We ran r2SCAN (VASP) on lanthanum on a silver site at a coherent twin boundary (CTB) on (111) in cubic Ag (No. 225) (remark: this method missed its lab check) and found that its change in the fault energy per 1% of sites (estimated for a dilute random solution) is -1.1 mJ/m².
We ran r2SCAN on Ni on Pt's site at the intrinsic stacking fault on (111) in Pt (Fm-3m) (remark: this method missed its lab check) and found that its change in the fault energy per 1% of sites (estimated for a dilute random solution) is -3.1 mJ/m².